First-principles data

crystal; space group; system; theory; result
ordered Sn0.5Ge0.5Te; Pm; Bi_Te defect; the study of a defect (r2SCAN+rVV10, against HSE06's band edges); "E_f(defect) at EF = (EV + EC)/2 for the most favorable chemical potentials 1.01 eV; E_form (lowest-energy defect site, midgap EF, growth conditions favouring the defect) 1.01 eV"
Hf3Al3C5 (hafnium aluminum carbide); P6_3/mmc; neutral V_C defect, carbon-rich environment; PBEsol; energy of formation 2.0 eV